Calculated properties

Within r2SCAN, IrK$_{2}$O$_{4}$Rb$_{2}$ (space group C2/m) is found to have a gap slope with pressure of -16.1 meV/GPa, a computed gap slope with log volume of 0.43 eV, a computed least direct gap slope with log volume of 0.39 eV, a log moment slope with log volume of 0.06 and a hydrostatic bulk modulus of 26.4 GPa.

Within r²SCAN+rVV10 shifted to the HSE06 gap, CdFrNaSe$_{2}$ (space group I$\bar{4}$m2) is found to have a computed onset above band gap of 0.11 eV, an onset of direct absorption at 10 per μm of 3.34 eV, a direct absorption at 589 nm of 0.33 per μm and an efficiency of an ideal solar cell 0.5 μm thick by direct absorption of 18.2 %.

Within r2SCAN, Ag$_{3}$GaZn (space group C2/m) is found to have a unscreened plasma energy of free electrons of 6.06 eV, a least unscreened plasma energy over polarisations of 5.72 eV, a lowest plasmon of 8.83 eV, a plasmonic quality −ε1/ε2 at 633 nm of 0.69, a sunlight absorbed by an opaque piece of 26 % and a daylight through a 10 nm film of 23 %.

monazite europium phosphate was studied in r2SCAN, where its mean Bader charge (Eu) equals 2.23 e, its mean Bader charge (P) equals 3.88 e and its mean Bader charge (O) equals -1.53 e.

Within r2SCAN, AuCu$_{6}$Pd (space group P$\bar{6}$m2) is found to have a shear modulus of 49.3 GPa, a Young's modulus of 135 GPa, a Poisson ratio of 0.36, a density of 11.2 g/cm³, a hydrostatic bulk modulus of 164 GPa and a universal anisotropy index of 0.38.

dysprosium antimonide (space group Fm$\bar{3}$m) was studied in r²SCAN+rVV10 (remark: metallic, and in good metals electrons carry most of the heat), where its electronic thermal conductivity by Wiedemann Franz at 300 K (r2SCAN) equals 33 W/(m K), its bulk over shear modulus equals 1.59, its longitudinal sound speed equals 3.93 km/s, its transverse sound speed equals 2.30 km/s, its mean sound speed equals 2.55 km/s, its Debye temperature equals 246 K and its minimum lattice thermal conductivity equals 0.50 W/(m K).

PdTi$_{2}$V$_{2}$ (space group I4/mmm) was studied in r2SCAN, where its volume equals 14.8 Å³/atom.

I$_{3}$O$_{2}$Rb$_{7}$ (space group Cmmm) was studied in r²SCAN+rVV10 shifted to the HSE06 gap, where its refractive index at long wavelengths equals 1.75, its electronic permittivity equals 3.06, its refractive index at 589 nm equals 1.83, its birefringence at long wavelengths equals 0.044, its birefringence at 589 nm equals 0.067 and its onset of direct absorption at 1 per μm equals 2.26 eV.